According to r²SCAN, LiZnSb [F-43m] has a greatest mass of either carrier in any direction of 0.29 mₑ.